{"formula": "clean (100) facet of the cubic polymorph of TaN (distorted structure)", "case": "surface Ta atom (bonded to 5 N, and to F and Mo of the adsorbate; 0.2 Å below the adsorbate-free surface's top heavy atom) beside reacted MoF6 (split into F5Mo (on N and Ta) and F (on Ta)), adsorbate coverage of 0.65 per nm²", "xc": "PBEsol ΔSCF on r2SCAN+rVV10 geometries", "remark": "its lab check passed, but had no case like this; the thin slab distorts; the surface is metastable, as it has a lower form; the slab is probably too thin, so it may be 0.4 eV off; other products may be lower", "Ta 4f7/2 core-level shift with respect to the substrate line [eV]": 0.23}